First-principles data

We ran r2SCAN on antiperovskite Mg3AsN (Pm-3m, #221) and found that its electron effective mass is 0.33 electron masses.

We ran r2SCAN on Ca2Ru3O8 (C2/m) and found that its electron effective mass is 5.30 electron masses.

We ran r2SCAN on Rb4LiAg3F12 (Im-3m) and found that its electron effective mass is 0.76 electron masses.

We ran r2SCAN on K3Ir2O6 (R-3, #148) and found that its electron effective mass is 3.00 electron masses.

When Cs2K4Fe2O5 (C2/m, #12) is calculated with r²SCAN+U, the electron effective mass is 0.56 electron masses.

When C4H10INO (P21/c) is calculated with r²SCAN+rVV10, the electron effective mass is 0.94 electron masses.

When Na3Tl3CoF8 (R-3m, #166) is calculated with r²SCAN+U, the electron effective mass is 0.40 electron masses.

When MgP2 (Cmce, #64) is calculated with r2SCAN, the electron effective mass is 0.22 electron masses.

We ran r²SCAN+U on CuNiTeO6 (P4_2nm, #102) and found that its electron effective mass is 1.20 electron masses.

We ran r²SCAN+rVV10 on Cs4PbSn3Cl12 (Im-3m, #229) and found that its electron effective mass is 0.33 electron masses.

We ran r²SCAN+U on langbeinite-type Rb2Mn2(SO4)3 and found that its electron effective mass is 0.51 electron masses.

When NaTl2MnBr6 (P-1, #2) is calculated with r²SCAN+U+rVV10, the electron effective mass is 3.00 electron masses.

When Cs3Na2I3Cl2 (I4/mmm, #139) is calculated with r²SCAN+rVV10, the electron effective mass is 0.37 electron masses.

We ran r2SCAN on CaRhIrO6 (P-31c) and found that its electron effective mass is 5.60 electron masses.

We ran r²SCAN+rVV10 on TaHSeS (R3m, #160) and found that its electron effective mass is 0.64 electron masses.

When V(SO4)F3 (Pbcn, #60) is calculated with r²SCAN+rVV10, the electron effective mass is 3.80 electron masses.